Computed values

When a Cd2Sn2Sb3As(100) slab [C2] (terminated by 2 Sb, with CdSn beneath) is calculated with r2SCAN+rVV10, the work function is 5.0 eV.

When the (101) surface of Ti2Cu [I4/mmm] (ending in half a plane of Cu over Ti) is calculated with r2SCAN meta-GGA, the surface energy is 2.3 J/m2.

When Ti-site Bi (Bi_Ti) in anatase titanium dioxide [I4_1/amd] is calculated with r2SCAN with HSE06 band edges, the transition level above valence band (+1/-1) is 2.45 eV and the transition level below conduction band (+1/-1) is 1.19 eV.

We ran r2SCAN meta-GGA on a Ca7NbSi4O17F(11-1) slab [Pc] (terminated by half a plane of O, with Ca beneath, from the bulk band edges) and found that its ionization energy is 6.3 eV.

When a monoclinic tungsten dioxide(011) slab (O-terminated, with O and W4O4 beneath, from the bulk band edges) is calculated with r2SCAN+U, the electron affinity is 4.4 eV.

We ran r2SCAN+rVV10 with HSE06 band edges on Ba-site Y (Y_Ba) in barium telluride (BaTe) [P6_3/mmc] (remark: further charges may be stable) and found that its unpaired electrons (charge +1) is 0.00 and its unpaired electrons (charge 0) is 1.

When a neutral vacant O site (Va_O) in Ba4BiSbO8 [Cmmm] (Wyckoff 8o, x = 0.26, y = 0, z = 0.27, oxygen-rich) is calculated with r2SCAN meta-GGA (remark: Another defect let the crystal relax to a form that is 3 meV per atom lower, so the crystal is unstable at 0 K), the defect formation energy is 3.6 eV.

When the (100) surface of Ti7P4 [C2/m] (ending in Ti over Ti and TiP) is calculated with r2SCAN meta-GGA, the surface energy is 2.1 J/m2.